Calculated properties

The etch step (*O)2SiCl2 + HCl(g) → (*O)SiCl3 + *OH (HCl breaking the Si-O back bond) on α-quartz SiO2(0001) with 9.7 geminal silanols per nm² (1.44 nm² cell) was studied in HSE06-D3(BJ)//r2SCAN+rVV10 with a CCSD(T) cluster correction (remark: r2SCAN+rVV10 missed its lab check on barriers), where its activation barrier relative to the adsorbed reactants equals 1.89 eV, its TS energy relative to isolated reactants equals 1.64 eV, its backward activation energy Ea,b equals 0.61 eV and its overall reaction barrier, taken as the greatest climb from any state to one after it equals 1.89 eV.